Simulation summary

a-InGaO (In:Ga = 1:1), O atom (bonded to 4 In; 2.25 Å from the defect) at an O vacancy (charge +2; the missing O was bonded to 2 In and 1 Ga; nearest metals In at 2.1 Å, In at 2.4 Å, Ga at 2.6 Å, Ga at 3.6 Å and In at 3.7 Å) by r2SCAN meta-GGA (remark: such values missed their lab check; a learned potential made the glass; includes a lasting rearrangement of the glass) => ¹⁷O NMR quadrupolar coupling parameter C_Q 2.08 MHz, electric field gradient asymmetry parameter 0.36